Computed values

HSE06 run on 4H-SiC [P6_3mc], pair made of chlorine at the carbon position and carbon on the silicon site (ClC–CSi), 4H polytype, charge +2, spin 1/2, on the hexagonal site of Si and the quasi-cubic site of C, about Cs symmetry, nucleus: Si with 4 C at 1.90 to 1.98 Å, 3.2 Å from the atom with the most spin finished: net unpaired spin inside the atomic Voronoi polyhedron = 0.041 electrons, local s-channel spin population (PAW-sphere projection) = 0.013 electrons, site-projected net spin of p character (PAW sphere) = 0.018 electrons
PBEsol on r²SCAN geometries run on interstitial silver impurity in amorphous hydrogenated silicon-rich nitride (SiN:H, 13% H), Fermi level in the centre of the gap (remark: not checked against measurements; the glass is a bond-switching model; no lower charge was tried) finished: most stable charge state = -1 e
RPBE run on intergranular diffusion of Zr along the Σ9 (221)[1-10] symmetric tilt boundary in fcc Cu (remark: the same calculation in r2SCAN missed its lab check) finished: relative energy of substitutional Zr, referenced to the most stable Zr state there = 0.15 eV, energy of the Zr–vacancy complex on Cu sites above the most stable Zr configuration there = 0.00 eV, Zr interstitial(cy) energy relative to the Zr ground-state configuration there = 0.85 eV
PBEsol molecular dynamics run on uncovered amorphous InGaZnO4 surface, one impact of a neutral 35 eV Ar atom, polar angle 0°, aim offset 0.1 Å from the middle of the largest open gap between the top atoms, incoming line 1.13 Å from O (1.8 Å below top) and 1.83 Å from Zn (2.4 Å below top), 0 K substrate (remark: not checked against measurements; one trajectory, not a mean; a learned potential made the glass) finished: kinetic energy of the reflected argon atom = 1.69 eV, retained energy fraction of reflected Ar = 4.8 %
ωB97M-V/SMD//B3LYP-D4 run on the aqueous cleavage of the Ti-O bond of Ti(OH)3-OSi(OH)3 (a cluster model of a silicate of Ti) by HF, 3 further explicit waters, etchant at 1 mol/L, a path on which the metal first binds the new group (remark: this method missed its lab check; the metal has fewer neighbors than in many solids, so may react far more easily than its film; the metal may hold too few waters; ωB97M-V's barriers on metals are below measured ones; forms with a further bridge, which can be much lower, were left out) finished: Gibbs energy of activation at 25 °C taken as the largest increase from the reactants or any preceding minimum = 45.7 kJ mol⁻¹, log₁₀(k_TST/s⁻¹) per bond (25 °C, [etchant] = 1 M) = 4.8
r²SCAN+rVV10 run on unpassivated InAs(110) surface, etch step *In + *AsH2 + HF(g) → *In-F + AsH3(g) (HF turning AsH2 into AsH3; once the site has reacted with 2 HF), lateral cell size: 1.57 nm² (remark: its k-points omit Γ, so the gap may be too wide) finished: highest occupied level of the slab relative to the vacuum level before reaction = -5.46 eV, slab conduction band minimum (CBM) including surface states, relative to vacuum, before reaction = -3.73 eV, vacuum-aligned highest occupied level of the product slab, free of gaseous products = -5.76 eV, lowest unoccupied orbital energy ε_LUMO of the slab relative to E_vac (post-step, any volatile product removed) = -4.13 eV
r²SCAN with semicore states run on amorphous In-Ga-Zn-O (In:Ga:Zn = 2:1:3), In atom (bonded to 5 O at 2.05 to 2.20 Å), defect-free, melt-quenched sample 6 (remark: such values missed their lab check, which had only other elements; a learned potential made the glass) finished: ¹¹⁵In quadrupolar coupling constant C_Q = 225 MHz
HSE06 ΔSCF on r²SCAN geometries run on amorphous In-Ga-Zn-O (In:Ga:Zn = 3:1:2), In atom (neighbours O at 2.02, 2.10, 2.18 and 2.49 Å; H at 1.70 Å; nearest metal In at 3.19 Å; 1.7 Å from the defect) at an O vacancy with one H 2.3 Å away (charge -1; as H on metal; the missing O was bonded to 3 In and 1 Ga; the metals nearest to the vacant site are Ga at 1.8 Å, In at 2.1 Å, In at 2.3 Å, In at 2.7 Å and Zn at 3.0 Å) (remark: not checked against measurements; a learned potential made the glass; the structure isn't a minimum in HSE06; it may ionize in a larger cell; metals trap two of the electrons, and in HSE06 such forms are almost never as stable as charge +1; without the cell's charged background, about 0.2 eV higher per unit of positive charge) finished: E_B(In 3d) − ⟨E_B(In 3d, defect-free film)⟩ = -0.11 eV
HSE06 run on HfO2 [Pca21], Sr on Hf's site next to Sr on Hf's site, charge 0, spin 1, about C1 symmetry, nucleus: O with 1 O at 2.07 Å, 2 Hf at 2.10 to 2.11 Å and 1 Sr at 2.32 Å, with the most spin (remark: the electron may be partly the host's own) finished: site-projected net spin of p character (PAW sphere) = 0.526 electrons
r2SCAN run on ruthenium at the Σ7 (321)[-111] symmetric tilt grain boundary in fcc iridium, solute on the Ir site 2.0 Å away from the interface plane, boundary area of 0.83 nm² per solute atom (remark: this method missed its lab check) finished: solute binding energy relative to a substitutional site in bulk Ir, negative if bound = 0.04 eV
BEEF-vdW on rev-vdW-DF2 geometries run on bare monoclinic ZrO2(-111) substrate, ordered monolayer of the carboxylic acid C7HF5O2 (R-COOH → RCOO* + H*, R = pentafluorophenyl, H* on a surface anion), 3.38 × 10¹⁴ molecules/cm², 3 per cell (remark: not checked against measurements) finished: energy of reaction per attached molecule starting from the unfunctionalised substrate and the gas (negative if downhill) = -2.27 eV
r²SCAN molecular dynamics run on Si2N2O, primary knock-on silicon atom, sinoite, axes c < b < a, struck atom with 3 N and 1 O bonds, 200-atom supercell at 0 K, kick tilted about 3° from [100], 59° from aiming at a bonded neighbour, straight-line impact parameter 1.5 Å relative to the N atom 0.9 Å ahead (remark: this method missed its lab check in oxides; a lower window of damage may have been missed; from the kinematics of one head-on collision with a free atom) finished: minimum hydrogen ion kinetic energy to reach the recoil threshold for any stable defect = 367 eV, minimum helium ion kinetic energy to reach the recoil threshold for any stable defect = 112 eV, minimum boron ion kinetic energy to reach the recoil threshold for any stable defect = 61.2 eV, minimum fluorine ion kinetic energy to reach the recoil threshold for any stable defect = 51.0 eV, minimum argon ion kinetic energy to reach the recoil threshold for any stable defect = 50.6 eV, minimum arsenic ion kinetic energy to reach the recoil threshold for any stable defect = 61.9 eV
r2SCAN run on a-In-Zn-O (cation ratio In:Zn = 1:1), H atom (neighbours Zn at 1.62 Å (which has 3 O), Zn at 1.85 Å (4 O); nearest O at 2.73 and 2.84 Å) at an O vacancy holding one H (charge -1; as H on metal; the missing O was bonded to 1 In and 2 Zn; nearest metals Zn at 1.7 Å, Zn at 1.9 Å, In at 2.1 Å, Zn at 3.3 Å and Zn at 3.5 Å) (remark: such values missed their lab check, which had only other elements; a learned potential made the glass; it may ionize in a larger cell; metals trap two of the electrons, and in HSE06 such forms are almost never as stable as charge +1) finished: C_Q(²H) = 0.062 MHz, electric-field-gradient (EFG) asymmetry η = 0.18
r2SCAN run on HfZrO4 [Pc], Sr on Hf's site, net spin 2 μB at charge +2 and 1 μB at charge +1 (remark: the same atoms are lower as another defect) finished: configuration coordinate displacement ΔQ for the +2/+1 transition = 3.14 amu^½ Å, maximum atomic displacement between charge states +2 and +1 = 0.28 Å
TASK run on interstitial H atom near the interface of a GeO2 layer on Ge(110), depth of 1.8 Å in amorphous GeO2 from interface 2, 1 O neighbor(s) in charge state +1, 1 O neighbor(s) in charge state -1 (remark: one site in one model; a metastable level in HSE06; the H stays a proton, with its electrons on the stack's own atoms; the same calculation in HSE06 missed its lab check) finished: 0/-1 CTL with respect to the VBM of Ge = 0.36 eV
HSE06-D3(BJ)//r²SCAN+rVV10 run on fluorinated MgO(111), with 13.1 F per nm², reaction Mg* + 2 F* + HCl(g) → Mg vacancy + MgFCl(g) + HF(g) at a top Mg atom (originally bonded to 3 O and 3 F), in-plane supercell area: 1.22 nm2 (remark: r2SCAN+rVV10 missed its lab check on which materials etch) finished: overall reaction energy per removed atom = 6.86 eV
r²SCAN ΔSCF on r²SCAN+rVV10 geometries run on clean (111) facet of bixbyite-structured Y2O3, surface Y atom (bonded to 5 O, and to S of the adsorbate; 0.9 Å below the adsorbate-free surface's top heavy atom; one of 3 alike) beside reacted EtSH (split into C2H5S (on Y) and H (on O)), surface concentration Γ = 0.52 nm⁻² (remark: its lab check passed, but had no case like this; its calibration, in a metal, may not carry over; other products may be lower; less sure for a transition metal in a compound) finished: Y 3d5/2 BE (vs. E_vac of the adsorbate-free surface, one-point calibration to experiment) = 160.90 eV
HSE06 on r²SCAN geometries run on a-Ga-Zn-O (cation ratio Ga:Zn = 1:1), Zn atom (bonded to 3 O and 1 H; to 4 O without the defect; 1.75 Å from the defect) at interstitial H (charge -1; as H on metal; nearest metals Ga at 1.6 Å, Zn at 1.7 Å, Zn at 2.7 Å, Ga at 2.7 Å and Ga at 3.2 Å) (remark: such values missed their lab check; a learned potential made the glass; usually not the lowest form at this charge; includes a lasting rearrangement of the glass) finished: nuclear quadrupole coupling constant C_Q of ⁶⁷Zn = 33.6 MHz
r²SCAN on HSE06 geometries run on alpha-Al2O3, pair made of silicon at the aluminum position and carbon at the aluminum position (SiAl–CAl), charge -1, spin 1/2, about C1 symmetry, nucleus: O with 1 C at 1.41 Å and 2 Al at 1.83 to 2.10 Å, 1.41 Å from the atom with the most spin finished: electric quadrupole interaction constant eQV_zz/h of O-17 = -8.13 MHz, net unpaired spin inside the atomic Voronoi polyhedron = 0.074 electrons
PBEsol on HSE06 geometries run on wurtzite GaN [P6_3mc], pair made of magnesium at the gallium position and calcium at the gallium position (MgGa–CaGa), charge -1, spin 1/2, about Cs symmetry, nucleus: Ca with 4 N at 2.21 to 2.26 Å, part of the defect, 2.23 Å from the atom with the most spin (remark: the isotropic part lacks core polarization) finished: isotropic ⁴³Ca hyperfine coupling a = 1.15 MHz, anisotropic ⁴³Ca hyperfine constant b (A∥ = a + 2b) = -6.52 MHz
HSE06 ΔSCF on r²SCAN+rVV10 geometries run on clean AlN(10-10) slab, F atom (in F4Mo; bonded to Mo) of reacted MoF6 (split into F4Mo (on Al and N) and 2 × F (on Al)), surface concentration Γ = 1.08 nm⁻² (remark: not checked against measurements; other products may be lower; less sure, as electrons probably drifted into a level that the hole pulls down) finished: chemical shift ΔE_b of the fluorine 1s binding energy relative to fluorine bonded to molybdenum in MoF6 vapour = -3.51 eV
HSE06-D3(BJ)//r²SCAN+rVV10 run on clean GaAs(001) with the β2(2×4) reconstruction, neutral Mg atom on Ga's site, 2.55 nm² simulation cell (remark: r2SCAN+rVV10 missed its lab check; a carrier lies partly on the slab's underside; its electronic state is in doubt; may include the trapping of the dopant's carrier) finished: ΔE_seg(6→2, 4-fold site), negative = favourable = 0.02 eV, layer-6-to-layer-2 threefold-site segregation energy, negative if favourable = -0.47 eV, E_seg, 6th → 4th layer (negative if favorable) = -0.50 eV
HSE06 on r²SCAN geometries run on amorphous In-Ga-Zn-O (In:Ga:Zn = 1:3:6), O atom (bonded to 1 Ga and 2 Zn; 2.80 Å from the defect) at interstitial H (charge -1; as H on metal; nearest metals Zn at 1.7 Å, Zn at 1.8 Å, Zn at 1.9 Å, Zn at 2.4 Å and Ga at 3.1 Å) (remark: such values missed their lab check; a learned potential made the glass; usually not the lowest form at this charge; includes a lasting rearrangement of the glass) finished: ¹⁷O C_Q = 5.18 MHz
RPBE//r²SCAN+rVV10 run on Si(111) covered by 1 ML F (one per top Si atom), etch step (*Si)3Si• + PF5(g) → (*Si)3SiF + PF4(g) (the dangling bond taking F from PF5), in-plane supercell area: 1.15 nm2 (remark: r2SCAN+rVV10 missed its lab check on barriers; semilocal DFT tends to lower or remove radicals' barriers) finished: activation energy from the adsorbed state = 1.10 eV, E_TS − E_products(ads) = 1.54 eV, maximum energy climb along the path through desorption, from any state to a later one = 1.32 eV
DD-PBE0 on HSE06 geometries run on rutile TiO2, pair made of fluorine at the oxygen position and fluorine at the oxygen position (FO–FO), charge +1, spin 1/2, about C1 symmetry, nucleus: O with 3 Ti at 1.86 to 2.02 Å, 2.02 Å from the atom with the most spin (remark: this charge is never the stable one) finished: isotropic ¹⁷O HFCC = 5.46 MHz, uniaxial hyperfine constant b of the oxygen-17 nucleus (A∥ = a + 2b) = -2.42 MHz, net unpaired spin inside the atomic Voronoi polyhedron = 0.012 electrons
r2SCAN run on CoAl intermetallic [Pm-3m], compression ∥ [100], all other σ_ij = 0 (remark: run without spin, though a magnetic state lies lower at the highest stress; past the first instability in r2SCAN) finished: compressive load per unit instantaneous area at 8% axial shortening = 31.7 GPa, compressive load per unit instantaneous area at 10% axial shortening = 42.6 GPa, compressive load per unit instantaneous area at 12% axial shortening = 55.3 GPa, compressive load per unit instantaneous area at 14% axial shortening = 69.4 GPa, compressive load per unit instantaneous area at 16% axial shortening = 85.2 GPa, compressive load per unit instantaneous area at 18% axial shortening = 102.6 GPa
r2SCAN run on Ti2AlN [P63/mmc], MAX-phase structure, in shear on (10-10) along [-12-10], other stresses relaxed finished: small-strain shear modulus = 132 GPa
RPBE//r²SCAN+rVV10 run on fivefold site of CrF3(01-12), reaction Cr* + 3 F* + 2 Ga(NMe2)3(g) → Cr vacancy + CrF(NMe2)2(g) + 2 GaF(NMe2)2(g) at a top Cr atom (originally bonded to 5 F), in-plane supercell area: 1.27 nm2 (remark: r2SCAN+rVV10 missed its lab check on which materials etch; includes a rearrangement of the surface) finished: overall reaction energy per removed atom = 2.28 eV
HSE06 on r²SCAN geometries run on a-In-Ga-O (cation ratio In:Ga = 1:5), O atom (bonded to 2 Ga; to 1 In and 2 Ga without the defect; 1.42 Å from the defect) at an O vacancy (charge +2; the missing O was bonded to 3 Ga; nearest metals Ga at 1.9 Å, Ga at 2.2 Å, Ga at 2.8 Å, Ga at 3.0 Å and Ga at 3.3 Å) (remark: such values missed their lab check; a learned potential made the glass; includes a lasting rearrangement of the glass) finished: ¹⁷O C_Q = 4.47 MHz
r²SCAN+rVV10 run on antipolar orthorhombic (Pbca) Hf0.5Zr0.5O2 with La on 6.25% of the cation sites and H on 3.12% of the anion sites, stress-free, one quasi-random Hf15Zr15La2O62H2 cell finished: effective coordination number (ECN) of O = 3.4, average bond length of O = 2.146 Å, effective coordination number (ECN) of H = 2.9, average bond length of H = 2.105 Å
HSE06 run on polar Pca2₁ phase of Hf0.75Zr0.25O2 with 6.25 cat.% Si, 0 GPa, Hf23Zr7Si2O64 quasirandom supercell, single configuration, single domain, 1-axis on the long axis, 3-axis on the polarization vector as defined from cubic fluorite (remark: not checked against measurements) finished: piezoelectric stress constant e33 = -2.60 C m⁻², piezoelectric stress constant e31 = -3.57 C m⁻², piezoelectric stress constant e32 = -1.75 C m⁻², piezoelectric stress constant e15 = -0.78 C m⁻², piezoelectric stress constant e24 = 0.49 C m⁻²
PBE0-D3(BJ)/SMD//B3LYP-D4 run on hydrolysis of the Si-Si bond in Si(SiH3)F2-SiH3 (a cluster model of silicon) in aqueous solution, associative pathway in pure water, 2 extra explicit H2O (remark: this method missed its lab check; the change with temperature is unreliable) finished: log10 k (Eyring, per bond, k in s⁻¹, 80 °C, pure water) = -2.2, log10 k (Eyring, per bond, k in s⁻¹, 160 °C, pure water) = -1.0